DFT results

initially bare wurtzite ZnO(10-10), after adsorbing 6.0 H per nm², reaction H(g) → H(surface), 1.34 nm² cell by RPBE//r²SCAN+rVV10 (remark: not checked against measurements) → avg. reaction energy, zero to current coverage -2.46 eV